DFT results

HSE06 (partly with r²SCAN force constants) + T-matrix and Boltzmann transport run on zinc-blende InP in F-43m, I on P's site, charge +2, no free-carrier scattering (remark: the same calculation in r2SCAN missed its lab check on dopants that give free carriers; the defect's scattering is probably a little low) finished: defect concentration at which κ_latt(300 K) is 10% below its defect-free value = 7.6e+17 cm⁻³, defect concentration at which κ_latt(300 K) is 50% below its defect-free value = 1.6e+19 cm⁻³
PBEsol (partly with r²SCAN force constants) + T-matrix and Boltzmann transport run on alpha-aluminum oxide, Fe_i center, charge +2, no free-carrier scattering, averaged over directions (remark: the same calculation in r2SCAN missed its lab check on dopants that give free carriers; the defect's scattering is probably a little low) finished: defect concentration at which κ_latt(300 K) is 10% below its defect-free value = 3.7e+19 cm⁻³, defect concentration at which κ_latt(300 K) is 50% below its defect-free value = 6e+20 cm⁻³